Simulation summary

Task: estimate the WC result for NaLiPb2S3 (Cm, monoclinic).
Answer: volume per atom 25.7 Å³/atom

Q: What does PET-MAD-S 1.6 (machine-learned potential) give for Ca3AuIn3SiGe (P-6, hexagonal)?
A: The volume per atom is 23.3 Å³/atom.

Q: What does r2SCAN give for Co6BSn2 (Fm-3m, cubic)?
A: The volume per atom is 11.7 Å³/atom.

Q: What does SevenNet-0+D3(BJ) (machine-learned potential) give for KGeF2Cl (P2_1/m, monoclinic)?
A: The volume per atom is 21.6 Å³/atom.